Calculated properties

PET-MAD-S 1.6 (machine-learned potential) predicts that neutral In_i in In2PAs (P-4m2) (relative to the pure elements, supercell of 32 atoms) has a formation energy of 2.56 eV.
r²SCAN gives neutral V_Sb (site 1 of 2) in SnGeSb2Te5 (Cm) (relative to the pure elements, supercell of 36 atoms) a formation energy of 0.89 eV.
LDA gives neutral N_i in ScN (Fm-3m) (supercell size: 32 atoms, chemical potential limit: N-rich) a formation energy of 3.60 eV.
SevenNet-l3i5+D3(BJ) (machine-learned potential) gives neutral V_Bi (site 1 of 3) in BiSbTe2 (P3m1) (relative to the pure elements, supercell of 36 atoms) a formation energy of 1.22 eV.
GGA-PBEsol predicts that neutral V_Si (site 4 of 4) in MoSi4C5 (P3m1) (relative to the pure elements, supercell of 40 atoms) has a formation energy of 5.44 eV.
r²SCAN predicts that neutral V_Mo (6-fold site) in Mo3B2 (P4/mbm) (supercell size: 30 atoms, chemical potential limit: B-rich) has a formation energy of 2.01 eV.
r²SCAN gives neutral Zr_Nb in NbZrN2 (P-6m2) (relative to the pure elements, supercell of 36 atoms) a formation energy of -1.21 eV.
r2SCAN+rVV10 predicts that a neutral Si vacancy (6-fold site) in Pt2Si3 (P63/mmc) (30-atom cell, Si-rich) (remark: doubtful: it includes the strain energy of another functional's geometry) has a formation energy of 1.01 eV.
LAK predicts that neutral Si_Cr in a sheet of CrSiTe3 (relative to the pure elements, supercell of 30 atoms) (remark: doubtful: it includes the strain energy of another functional's geometry) has a formation energy of 2.09 eV.
PET-MAD-S 1.6 (machine-learned potential) gives neutral Mo_Te (next to 3 Re) in Re3MoS4Te4 (R3m) (relative to the pure elements, supercell of 24 atoms) a formation energy of 3.26 eV.
GGA-PBEsol gives a neutral Ti vacancy in pyrophanite (MnTiO3) (R-3) (40-atom cell, from the pure elements) (remark: doubtful) a formation energy of 5.97 eV.
LAK gives neutral V_In (site 1 of 3) in GaIn3As2Sb2 (Pm) (relative to the pure elements, supercell of 32 atoms) (remark: doubtful: it includes the strain energy of another functional's geometry) a formation energy of 1.36 eV.
WC gives neutral B_i in Ti4ZrN5 (R-3m) (relative to the pure elements, supercell of 40 atoms) (remark: doubtful: it includes the strain energy of another functional's geometry) a formation energy of 4.97 eV.
PET-MAD-S 1.6 (machine-learned potential) gives neutral V_N (site 3 of 4) in AlTi3N4 (P3m1) (relative to the pure elements, supercell of 32 atoms) a formation energy of 4.78 eV.
LDA predicts that a neutral Cu interstitial in Zr3Si3N8 (R3) (28-atom cell, from the pure elements) (remark: doubtful: it includes the strain energy of another functional's geometry) has a formation energy of 2.86 eV.
PBE+D3(BJ) gives neutral V_S in ZrSSe (P3m1) (relative to the pure elements, supercell of 27 atoms) a formation energy of 3.61 eV.
revPBE+D3(BJ) gives neutral Al_In in AlInCu2O4 (P-3m1) (relative to the pure elements, supercell of 32 atoms) (remark: doubtful: it includes the strain energy of another functional's geometry) a formation energy of -3.93 eV.
PET-OMat-S (machine-learned potential) predicts that a neutral S vacancy (next to 1 Cd and 3 Mg) in MgCd2ZnS4 (P3m1) (32-atom cell, from the pure elements) has a formation energy of 3.51 eV.
LDA predicts that neutral Nb_Al (site 2 of 2) in Nb3TaAl4O16 (Immm) (relative to the pure elements, supercell of 24 atoms) (remark: doubtful: it includes the strain energy of another functional's geometry) has a formation energy of 1.14 eV.
MACE-MPA-0 (machine-learned potential) gives neutral As_In (next to 1 As and 3 P) in Ga3In2PAs4 (Cm) (relative to the pure elements, supercell of 30 atoms) a formation energy of 1.52 eV.
r2SCAN+rVV10 gives neutral V_Ti (5-fold site) in Ti2CaBaO6 (P4mm) (relative to the pure elements, supercell of 30 atoms) (remark: doubtful: it includes the strain energy of another functional's geometry) a formation energy of 14.99 eV.
GGA-PBEsol gives neutral N_i in TiZrN2 (R-3m) (relative to the pure elements, supercell of 28 atoms) a formation energy of 3.66 eV.
LDA predicts that a neutral In-on-Y antisite in YIn3N4 (Pm-3m) (32-atom cell, from the pure elements) has a formation energy of 3.60 eV.
MACE-MPA-0 (machine-learned potential) gives neutral V_Sb (site 2 of 2) in Sb4As3Br3 (P-1) (relative to the pure elements, supercell of 40 atoms) (remark: doubtful: it includes the strain energy of another functional's geometry) a formation energy of 0.29 eV.